## ordered Hf0.5Zr2.5Ru2 (P4/mmm, No. 123)
DFT (r2SCAN) results
5d orbital population per Hf atom (occupied states): 3.1
occupied Hf 5d band center relative to the Fermi level: -1.23 eV
4d orbital population per Zr atom (occupied states): 2.9
occupied Zr 4d band center relative to the Fermi level: -2.52 eV
4d orbital population per Ru atom (occupied states): 7.4
occupied Ru 4d band center relative to the Fermi level: -2.68 eV

## SrPdAsO6 (P312, No. 149)
DFT (r2SCAN) results
4d orbital population per Pd atom (occupied states): 7.7
occupied Pd 4d band center relative to the Fermi level: -4.07 eV
4s orbital population per As atom (occupied states): 0.6
occupied As 4s band center relative to the Fermi level: -9.04 eV
4p orbital population per As atom (occupied states): 1.1
occupied As 4p band center relative to the Fermi level: -5.30 eV

## K3TlMn2Br9 (P-3m1, No. 164)
r2SCAN+U+rVV10 results
3p orbital population per K atom (occupied states): 6.0
occupied K 3p band center relative to the Fermi level: -13.34 eV
6s orbital population per Tl atom (occupied states): 1.6
occupied Tl 6s band center relative to the Fermi level: -4.35 eV
6p orbital population per Tl atom (occupied states): 1.2
3d orbital population per Mn atom (occupied states): 5.2

## Dy4FeGa12 (Im-3m)
DFT (r2SCAN) results
5d orbital population per Dy atom (occupied states): 2.4
occupied Dy 5d band center relative to the Fermi level: -2.82 eV
3d orbital population per Fe atom (occupied states): 6.7
occupied Fe 3d band center relative to the Fermi level: -2.70 eV
4s orbital population per Ga atom (occupied states): 1.1
occupied Ga 4s band center relative to the Fermi level: -6.40 eV

## AgCu2F8 (P21/c, No. 14)
DFT (r2SCAN) results
4d orbital population per Ag atom (occupied states): 9.2
Ag 4d-band center vs. VBM (occupied states): -2.11 eV
3d orbital population per Cu atom (occupied states): 8.8
Cu 3d-band center vs. VBM (occupied states): -2.58 eV
2p orbital population per F atom (occupied states): 5.6
F 2p-band center vs. VBM (occupied states): -2.85 eV

## ordered LaSn0.25Si0.75 (Cm, No. 8)
DFT (r2SCAN) results
5d orbital population per La atom (occupied states): 2.2
occupied La 5d band center relative to the Fermi level: -1.88 eV
4f orbital population per La atom (occupied states): 0.1
occupied La 4f band center relative to the Fermi level: -1.50 eV
5s orbital population per Sn atom (occupied states): 1.3
occupied Sn 5s band center relative to the Fermi level: -7.45 eV

## TlNpSnCl6 (P-31c, No. 163)
r2SCAN+U results
5s orbital population per Sn atom (occupied states): 2.0
Sn 5s-band center vs. VBM (occupied states): -5.07 eV
5p orbital population per Sn atom (occupied states): 1.2
3p orbital population per Cl atom (occupied states): 5.4
Cl 3p-band center vs. VBM (occupied states): -3.18 eV

## Cu4AgAu7 (P-1)
DFT (r2SCAN) results
3d orbital population per Cu atom (occupied states): 9.8
occupied Cu 3d band center relative to the Fermi level: -2.40 eV
4d orbital population per Ag atom (occupied states): 9.9
occupied Ag 4d band center relative to the Fermi level: -4.81 eV
5d orbital population per Au atom (occupied states): 9.8
occupied Au 5d band center relative to the Fermi level: -4.60 eV

## YCu4In8 (I4/mmm, No. 139)
DFT (r2SCAN) results
4d orbital population per Y atom (occupied states): 2.3
occupied Y 4d band center relative to the Fermi level: -2.41 eV
3d orbital population per Cu atom (occupied states): 9.7
occupied Cu 3d band center relative to the Fermi level: -3.56 eV
5s orbital population per In atom (occupied states): 1.1
occupied In 5s band center relative to the Fermi level: -6.05 eV

## C13H19NO2 (Cc)
r2SCAN+rVV10 results
2p orbital population per C atom (occupied states): 2.9
C 2p-band center vs. VBM (occupied states): -4.85 eV
1s orbital population per H atom (occupied states): 0.7
H 1s-band center vs. VBM (occupied states): -5.39 eV
2p orbital population per O atom (occupied states): 4.7
O 2p-band center vs. VBM (occupied states): -4.25 eV

## TiTaNb2 (P4/mmm, No. 123)
DFT (r2SCAN) results
3d orbital population per Ti atom (occupied states): 2.8
occupied Ti 3d band center relative to the Fermi level: -1.18 eV
5d orbital population per Ta atom (occupied states): 4.0
occupied Ta 5d band center relative to the Fermi level: -1.75 eV
4d orbital population per Nb atom (occupied states): 4.4
occupied Nb 4d band center relative to the Fermi level: -1.67 eV

## Ta3AlB8 (P6/mmm, No. 191)
DFT (r2SCAN) results
5d orbital population per Ta atom (occupied states): 3.9
occupied Ta 5d band center relative to the Fermi level: -4.80 eV
3p orbital population per Al atom (occupied states): 1.4
occupied Al 3p band center relative to the Fermi level: -8.98 eV
2p orbital population per B atom (occupied states): 2.6
occupied B 2p band center relative to the Fermi level: -6.51 eV